Computed values

[DFT (PBEsol)] ordered In0.5GaAl0.5O3 (Cm, No. 8), neutral oxygen-site vacancy (next to 1 Al and 2 Ga), vs. pure elements, 30 atoms/cell: formation energy = 5.19 eV